Hole carriers in monoclinic Lu₂Hf₂O₇ [C2/m] was studied in r²SCAN + SOC, where its absolute Seebeck coefficient S(T = 600 K) at doping level N = 1e+18 cm⁻³ equals 762 μV/K, its absolute Seebeck coefficient S(T = 600 K) at doping level N = 1e+19 cm⁻³ equals 564 μV/K, its absolute Seebeck coefficient S(T = 600 K) at doping level N = 1e+20 cm⁻³ equals 367 μV/K and its absolute Seebeck coefficient S(T = 600 K) at doping level N = 1e+21 cm⁻³ equals 183 μV/K.
Within HSE06 + SOC, electrons in ZnAl2Te4 [I-4] is found to have an absolute Seebeck coefficient S(T = 600 K) at doping level N = 1e+18 cm⁻³ of -558 μV/K, an absolute Seebeck coefficient S(T = 600 K) at doping level N = 1e+19 cm⁻³ of -365 μV/K, an absolute Seebeck coefficient S(T = 600 K) at doping level N = 1e+20 cm⁻³ of -199 μV/K and an absolute Seebeck coefficient S(T = 600 K) at doping level N = 1e+21 cm⁻³ of -86 μV/K.
Within HSE06 + SOC, holes in Li2MgPb [Fm-3m] is found to have an absolute Seebeck coefficient S(T = 600 K) at doping level N = 1e+18 cm⁻³ of 3 μV/K, an absolute Seebeck coefficient S(T = 600 K) at doping level N = 1e+19 cm⁻³ of 3 μV/K, an absolute Seebeck coefficient S(T = 600 K) at doping level N = 1e+20 cm⁻³ of 3 μV/K and an absolute Seebeck coefficient S(T = 600 K) at doping level N = 1e+21 cm⁻³ of 3 μV/K.
Electrons in AgCuGa2O4 [P-6m2] was studied in HSE06 + SOC, where its absolute Seebeck coefficient S(T = 600 K) at doping level N = 1e+18 cm⁻³ equals -490 μV/K, its absolute Seebeck coefficient S(T = 600 K) at doping level N = 1e+19 cm⁻³ equals -294 μV/K and its absolute Seebeck coefficient S(T = 600 K) at doping level N = 1e+20 cm⁻³ equals -121 μV/K.
Hole carriers in orthorhombic Ba₂MgBi₂ [Ibam] was studied in r²SCAN + SOC (remark: The undoped crystal's own electrons and holes change the coefficient by 10 μV/K or more up to 10¹⁸ per cm³ at 600 K and up to 10¹⁹ at 900 K, and the second set's often at heavier doping and lower temperature too. Those values hang on the gap, and on giving electrons and holes the same relaxation time. r2SCAN usually makes a gap too narrow. HSE06 gives these bands a gap of 0.51 eV), where its absolute Seebeck coefficient S(T = 600 K) at doping level N = 1e+18 cm⁻³ equals 242 μV/K, its absolute Seebeck coefficient S(T = 600 K) at doping level N = 1e+19 cm⁻³ equals 357 μV/K, its absolute Seebeck coefficient S(T = 600 K) at doping level N = 1e+20 cm⁻³ equals 191 μV/K and its absolute Seebeck coefficient S(T = 600 K) at doping level N = 1e+21 cm⁻³ equals 64 μV/K.
Within HSE06 + SOC, hole carriers in cubic perovskite CaTiO₃ is found to have an absolute Seebeck coefficient S(T = 600 K) at doping level N = 1e+18 cm⁻³ of 794 μV/K, an absolute Seebeck coefficient S(T = 600 K) at doping level N = 1e+19 cm⁻³ of 596 μV/K, an absolute Seebeck coefficient S(T = 600 K) at doping level N = 1e+20 cm⁻³ of 398 μV/K and an absolute Seebeck coefficient S(T = 600 K) at doping level N = 1e+21 cm⁻³ of 206 μV/K.
Within HSE06 + SOC, electrons in K2NiF4-type Rb2MgF4 [I4/mmm] is found to have an absolute Seebeck coefficient S(T = 600 K) at doping level N = 1e+18 cm⁻³ of -496 μV/K, an absolute Seebeck coefficient S(T = 600 K) at doping level N = 1e+19 cm⁻³ of -300 μV/K and an absolute Seebeck coefficient S(T = 600 K) at doping level N = 1e+20 cm⁻³ of -125 μV/K.
Within r²SCAN + SOC, electrons in Ba6Hf5S16 [I4/mmm] (remark: The undoped crystal's own electrons and holes change the coefficient by 10 μV/K or more up to 10¹⁸ per cm³ at 900 K, and the second set's often at heavier doping and lower temperature too. Those values hang on the gap, and on giving electrons and holes the same relaxation time. r2SCAN usually makes a gap too narrow. HSE06 gives these bands a gap of 1.32 eV) is found to have an absolute Seebeck coefficient S(T = 600 K) at doping level N = 1e+18 cm⁻³ of -471 μV/K, an absolute Seebeck coefficient S(T = 600 K) at doping level N = 1e+19 cm⁻³ of -274 μV/K and an absolute Seebeck coefficient S(T = 600 K) at doping level N = 1e+20 cm⁻³ of -103 μV/K.